crystal & system & method & remark & harmonic wavenumber [cm-1] \\
\hline
bare Ir(111) surface & band of the in-plane vibration of H bonded to three Ir (the higher in wavenumber of 2 such; one mode per cell) at the reacting site after the step SiHMe3 → SiMe3* + H*, 1.0 nm² surface cell & DFT (PBEsol) & such values missed their lab check in r2SCAN+rVV10; the product may have lower forms & 741 \\